| formula | system | theory | remark | NQCC C_Q for ¹⁷O [MHz] |
|---|---|---|---|---|
| InGaZnO₄ in the amorphous phase | O atom (bonded to 2 In and 1 Ga; 2.93 Å from the defect) at an O vacancy holding one H (charge -1; as H on metal; the missing O was bonded to 3 In and 1 Zn; nearest metals Zn at 1.6 Å, In at 2.0 Å, In at 2.3 Å, In at 2.5 Å and Ga at 3.6 Å) | LAK on r2SCAN geometries | such values missed their lab check; a learned potential made the glass; metals trap two of the electrons, and in HSE06 such forms are almost never as stable as charge +1 | 4.04 |